Calculations on an O atom (of a hydroxyl; neighbours In at 2.13 Å (which has 6 O), Zn at 2.29 Å (5 O), In at 2.35 Å (6 O); H at 1.002 Å; 1.0 Å from the defect) at interstitial H (charge -1; as a hydroxyl; nearest metals Ga at 2.4 Å, Zn at 2.6 Å, Ga at 2.6 Å, In at 2.7 Å and In at 2.9 Å) in InGaZnO₄ quenched into the amorphous state at 3 K ps⁻¹ with HSE06 ΔSCF on r2SCAN geometries (remark: a learned potential made the glass; metals trap two of the electrons, and in HSE06 such forms are almost never as stable as charge +1; includes a lasting rearrangement of the glass; without the cell's charged background, about 0.2 eV higher per unit of positive charge) yield a core-level O 1s binding-energy shift (relative to its element's mean in the defect-free film) of 0.36 eV.